DFT results

crystal, space group, system, functional, ⟨ε_⊥⟩ [%]
BeSeTeZn, "R3m, rhombohedral", +3% [0001] uniaxial strain, GGA-PBEsol, -0.621